DFT results

* glassy InGaZnO$_{4}$, O atom (bonded to 1 In, 1 Ga and 2 Zn at 1.85 to 2.23 Å), defect-free, quenched sample 4: LAK on r2SCAN geometries (remark: such values missed their lab check; a learned potential made the glass) electric quadrupole coupling constant C_Q of the O-17 nucleus 2.19 MHz